First-principles data

With PBE+D3(BJ), we obtain for ordered GaSe0.75S0.25 (space group No. 156) an atomic volume of 24 A^3/atom.